DFT results

tetragonal PbFe2O4 (I-4, No. 82) by r2SCAN+U => mass density 5.52 g/cm3, energy above the convex hull of competing phases 122 meV atom⁻¹
cubic cesium hexafluoroiodate(V) (Fm-3m, No. 225) by DFT-HSE06 => calculated energy gap 5.45 eV
monoclinic AgBi2Se3Cl (P21/m, No. 11) by r2SCAN+rVV10 => shear modulus of elasticity 19 GPa, Young's modulus 50 GPa
tetragonal GdBiTe (I4/mmm, No. 139) by r2SCAN+rVV10 => average volume per atom 30.0 A^3/atom
brucite magnesium hydroxide by r2SCAN+rVV10 => exfoliation energy normalised by in-plane area 35.2 meV Å⁻²
hexagonal KTaSe2 (P63/mmc, No. 194) by DFT-r2SCAN => average volume per atom 22.6 A^3/atom
Fr2CdSnTe4 (I-42m) by r2SCAN+rVV10 => mass density 6.10 g/cm3, energy above the convex hull of competing phases -11 meV atom⁻¹
rhombohedral Mg3Fe9Cr4O24 (R3, No. 146) by DFT-r2SCAN => highest magnetic moment on any atom 3.77 Bohr magnetons, magnetisation μ0M 0.24 T, absolute spin polarisation at the Fermi level 97 %, energy of the lowest non-ferromagnetic order relative to the ferromagnetic state -203 meV per magnetic atom
tetragonal ZrFe2P2 (I4/mmm, No. 139), no spin by DFT-r2SCAN => formation energy per atom -0.79 eV per atom
orthorhombic La4N2S3 (Pnnm, No. 58) by DD-r2SCANH with spin-orbit coupling => calculated energy gap 2.27 eV
orthorhombic Cs2KNbSn5 (Cmcm, No. 63) by DFT-PBE => formation energy per atom -0.20 eV per atom
CsCrBr3 (C2/c) by r2SCAN+rVV10 => mass density 4.51 g/cm3, energy above the convex hull of competing phases -12 meV atom⁻¹, cohesive energy (E_coh) 3.27 eV per atom
orthorhombic Lu2MnPd2 (Cmce, No. 64) by DFT-r2SCAN => formation energy per atom -0.68 eV per atom
monoclinic AgSrO2 (C2/m, No. 12) by DFT-r2SCAN => formation energy per atom -1.65 eV per atom
ZrNi2Be (Pnma) by DFT-r2SCAN => average volume per atom 12.4 A^3/atom
monoclinic Fe11O16 (C2, No. 5) by r2SCAN+U => calculated minimum direct band gap 0.89 eV
triclinic magnesium alanate (P1, No. 1) by r2SCAN+rVV10 => mass density 1.33 g/cm3, energy above the convex hull of competing phases 73 meV atom⁻¹, cohesive energy (E_coh) 2.61 eV per atom; vs measured: MgAl2H8 (P-3m1): density = 1.1 g/cm³
orthorhombic HfONH (Pnma, No. 62) by DFT-r2SCAN => average volume per atom 9.2 A^3/atom
orthorhombic FeTcO3 (Pna21, No. 33) by DFT-HSE06 => formation energy per atom -1.54 eV per atom
monoclinic ordered W0.5Mo0.5Cl3 (C2/c, No. 15) by r2SCAN+rVV10 => mass density 4.69 g/cm3, energy above the convex hull of competing phases 32 meV atom⁻¹, cohesive energy (E_coh) 3.91 eV per atom
orthorhombic CsRbAgBr3 (Cmcm, No. 63) by HSEsol => magnetization M 0.00 μB per atom
triclinic Mn2OF5 (P1, No. 1) by r2SCAN+U => magnetization M 0.88 μB per atom
Rb2Se3 (Cmc21) by DFT-PBE => magnetization M 0.00 μB per atom
cristobalite-type BPO4 (I-4) by the Bethe-Salpeter equation (on r2SCAN's bands) => S1 exciton binding energy (BSE) 1.386 eV, energy offset ΔE of the lowest optically bright exciton from the lowest singlet state 676 meV, offset above S1 of the lowest singlet exciton that is not optically dark 568 meV, exciton singlet–triplet splitting 457.4 meV
cubic LiNiAlGe (F-43m, No. 216) by DFT-r2SCAN => magnetization M 0.00 μB per atom
orthorhombic YbPtIn2 (Cmcm, No. 63) by DFT-PBE => magnetization M 0.00 μB per atom
tetragonal ordered ScIn0.5Ga0.5 (P4/mmm, No. 123) by DFT-r2SCAN => mass density 5.58 g/cm3, energy above the convex hull of competing phases 28 meV atom⁻¹, cohesive energy (E_coh) 3.92 eV per atom, D(EF) 0.60 per eV per atom
tetragonal Cs2KSrF5 (I4mm, No. 107) by DFT-r2SCAN => calculated minimum direct band gap 5.67 eV
UGeO4 (I41/amd) by DFT-r2SCAN => highest magnetic moment on any atom 1.67 Bohr magnetons, magnetisation μ0M 0.00 T, energy of the lowest non-ferromagnetic order relative to the ferromagnetic state -6 meV per magnetic atom
LiInGeSe4 (I-4), start: r²SCAN by G₀W₀@r2SCAN => smallest direct energy gap from single-shot GW with r²SCAN orbitals and eigenvalues 3.32 eV, Eg,dir − Eg (G0W0 on r2SCAN) 0.00 eV
hexagonal rubidium hexafluoroantimonate (P63mc, No. 186) by DFT-PBE => mass density 2.00 g/cm3, energy above the convex hull of competing phases 32 meV atom⁻¹, cohesive energy (E_coh) 3.82 eV per atom
monoclinic Tl2Hg3Se4 (C2/c, No. 15) by DFT-r2SCAN => mass density 8.26 g/cm3, energy above the convex hull of competing phases -17 meV atom⁻¹, cohesive energy (E_coh) 2.08 eV per atom